DFT results

## SrSn2Ge2, (11-20) film, about 10 Å thick (on the ordered crystal's own axes), with In for the outermost Sn
PBEsol results
calculated band gap: 0.0 eV

## TlCO2H, (001) slab, about 9 Å thick, with S for the outermost O
HISS results
ionization energy: 6.9 eV

## SrMgPt2Sn (I-4m2), (100) surface, 4.3 Å film
r2SCAN results
remark: doubtful
electronic density of states near the Fermi level (within about 0.2 eV): 0.673 states/eV per atom

## FrVTe2 (C2/c), (001) surface, 8.5 Å film
r2SCAN results
ionization energy: 4.2 eV

## Mg3CdHgSeTe4 (Cm)
HSE06 results
bulk modulus B: 39 GPa

## Ca2SnO4 (Pbam), Na substituting for Sn, 1 in 4
r2SCAN results
ΔE_sub: 6.9 eV

## PtCo2Fe (1 1 0) (P4mm), 3.7 Å film
PBEsol results
avg. NN distance rNN: 2.364 Å
film thickness t from the outermost nuclear positions: 1.887 Å
minimum interatomic distance: 2.289 Å

## Al4Ni5Zr (P4/mmm), neutral V_Ni (site 2 of 3), 40-atom cell, from the pure elements
PBEsol results
formation energy E_f: 1.7 eV